Sn3GeS4, sheet
functional: DFT (PBEsol)
enthalpy of mixing from the two-dimensional end members GeS and SnS of the same structure type: 4.980 meV/atom